{"formula": "gaseous GaMe(OSiH3)", "case": "name: methyl(siloxo)gallium", "xc": "binary-encounter-Bethe (BEB) theory on G0W0 levels//ωB97X-D3(BJ)", "remark": "not checked against measurements", "electron collisional ionisation rate coefficient in a Maxwellian plasma with kT_e = 2 eV [m³/s]": 4e-16, "electron collisional ionisation rate coefficient in a Maxwellian plasma with kT_e = 3 eV [m³/s]": 2.9e-15, "electron collisional ionisation rate coefficient in a Maxwellian plasma with kT_e = 5 eV [m³/s]": 1.8e-14, "electron collisional ionisation rate coefficient in a Maxwellian plasma with kT_e = 10 eV [m³/s]": 8.9e-14}
{"formula": "amorphous In-Ga-O with In:Ga = 1:5", "case": "In atom (bonded to 6 O; 3.70 Å from the defect) at an O vacancy with one H 3.2 Å away (charge -1; as H on metal; the missing O was bonded to 3 Ga; the metals nearest to the vacant site are Ga at 1.6 Å, In at 1.8 Å, Ga at 2.1 Å, Ga at 3.1 Å and Ga at 3.4 Å)", "xc": "HSE06 on r2SCAN geometries", "remark": "such values missed their lab check, which had only other elements; a learned potential made the glass; metals trap two of the electrons, and in HSE06 such forms are almost never as stable as charge +1; the sign means little, as η is near 1", "¹¹⁵In NQCC (C_Q) [MHz]": 231}
{"formula": "amorphous In-Ga-O with In:Ga = 1:2", "case": "O atom (bonded to 3 In and 1 Ga; 3.94 Å from the defect) at an O vacancy (charge +2; the missing O was bonded to 2 In and 1 Ga; nearest metals Ga at 2.1 Å, In at 2.2 Å, In at 2.4 Å, Ga at 2.9 Å and Ga at 3.4 Å)", "xc": "r2SCAN meta-GGA", "remark": "not checked against measurements; a learned potential made the glass; without the cell's charged background, about 0.2 eV higher per unit of positive charge; with the core hole its sign may differ", "initial-state O 1s binding energy relative to the average for oxygen in the defect-free film [eV]": 0.31, "initial-state O 1s core-level shift (CLS) from the same atom's binding energy in the pristine structure [eV]": -0.13}
{"formula": "amorphous multicomponent oxide with In, Ga and Zn cations in a mole ratio of 2:3:1", "case": "O atom (bonded to 2 In, 1 Ga and 1 Zn; 3.59 Å from the defect) (the lower in shift of 2 such) at an O vacancy holding two H (charge +2; as one H on metal and a hydroxyl; the missing O was bonded to 1 In and 2 Ga; nearest metals Ga at 1.9 Å, In at 2.1 Å, Ga at 2.5 Å, In at 3.1 Å and Ga at 3.5 Å)", "xc": "r2SCAN meta-GGA", "remark": "not checked against measurements; a learned potential made the glass; without the cell's charged background, about 0.2 eV higher per unit of positive charge; with the core hole its sign may differ", "initial-state O 1s binding energy relative to the average for oxygen in the defect-free film [eV]": 0.43, "initial-state O 1s core-level shift (CLS) from the same atom's binding energy in the pristine structure [eV]": 0.23}
{"formula": "cubic yttrium(III) oxide", "case": "vacancy-assisted diffusion of substitutional C on O sites, path: the lowest for long-range travel, charge -2", "xc": "DFT (PBEsol)", "remark": "a rival form or path lies close; not checked against measurements", "migration volume (positive if pressure raises the barrier) [Å³]": 6.0, "strain derivative of the migration barrier for biaxial strain in the (001) plane (tensile positive), minimum over orientations [meV/%]": -137, "maximum ∂E_m/∂ε_biax over orientations, (001) plane, tensile strain positive [meV/%]": 17, "lower limit over orientations of the slope of hopping barrier versus tensile strain, uniaxial loading along [110] [meV/%]": -103, "(∂E_m/∂ε)_max over orientations, uniaxial stress along [110], tension positive [meV/%]": 44}
{"formula": "AuAl2", "sg": "Fm-3m", "case": "Cr on Al's site", "xc": "PBEsol on r2SCAN geometries", "remark": "not checked against measurements", "defect formation energy of dissolved Cr, chemical potentials fixed by bulk Cr and bulk Al [eV]": 1.89}
{"formula": "ZB indium(III) arsenide", "case": "Cd_In center, net charge -1 per defect, number density 1 x 10^20/cm^3, scattering by free charge carriers excluded", "xc": "PBEsol (partly with r2SCAN force constants) + T-matrix and Boltzmann transport", "remark": "the same calculation in r2SCAN missed its lab check on dopants that give free carriers; the defect's scattering is probably a little low; the host's gap nearly or wholly closes in this functional", "relative reduction in κ_ph (300 K) [%]": 16, "excess thermal resistivity at 300 K [m K/kW]": 8.8}
{"formula": "sapphire (aluminium oxide)", "case": "V_O-F_O complex, total magnetic moment 0 μB for q = +3 and 1 μB for q = +2, metastable configuration at q = +3", "xc": "DD-r2SCAN", "remark": "the pair isn't bound at some charges; such values missed their lab check", "Franck–Condon relaxation energy in charge state +3 after a vertical transition from charge state +2 [eV]": 1.66, "mean number of phonons emitted (Huang–Rhys factor) on relaxing in charge state +3 from the charge +2 geometry": 27, "effective phonon energy ħΩ in charge state +3, along the +3/+2 configuration coordinate [meV]": 55, "Franck–Condon relaxation energy in charge state +2 after a vertical transition from charge state +3 [eV]": 1.65, "mean number of phonons emitted (Huang–Rhys factor) on relaxing in charge state +2 from the charge +3 geometry": 26, "effective phonon energy ħΩ in charge state +2, along the +3/+2 configuration coordinate [meV]": 55}